Simulation summary

formula & symmetry & theory & magnetization M [Bohr magnetons per atom] \\
\hline
Cu₃GeTa₂NbO₁₁ & C2/c & r2SCAN meta-GGA & 0.00 \\
BiSbO₂S & Cmc2₁ & r2SCAN meta-GGA & 0.00 \\
(NF₃)(CF₄) & Cm & r2SCAN meta-GGA & 0.00 \\
AgCu₃O₂ & Cmce & r2SCAN+U & 0.00 \\
NaMoF4 & P21/c & r2SCAN meta-GGA & 0.00 \\
LaMo₅ReSe₂S₆ & P1 & r2SCAN meta-GGA & 0.00 \\
Cs₂W₃Mo₃Se₃S₃ & P6̄ & r2SCAN+rVV10 & 0.00 \\
TiWSi4 & F222 & r2SCAN meta-GGA & 0.00 \\
Lu₂ScGa₃O₉ & P6₃cm & r2SCAN meta-GGA & 0.00 \\
HfO₂ & I4/m & PBE0 & 0.00 \\
Sc3AlO & Pm-3m & GGA-PBEsol & 0.00 \\
WMoGe₂As₂ & Cm & HSE06 hybrid DFT & 0.00 \\